Computed values

| Crystal | Space group | Functional | Mean distance from In to its 8 nearest neighbours [Å] |
|---|---|---|---|
| Mn2Co2AlIn3 | Fmmm | GGA-PBE | 2.731 |